{"compound": "LaPtAl₄Ge₂", "space_group": "R-3m", "method": "LDA", "remark": "doubtful: it includes the strain energy of another functional's geometry", "ΔEf [eV/atom]": -0.70}
{"compound": "K₂SrCdCl₆", "space_group": "Fm-3m", "method": "GGA-PBEsol", "remark": "without LO-TO splitting", "highest-frequency Γ mode without LO–TO splitting [cm^-1]": 293}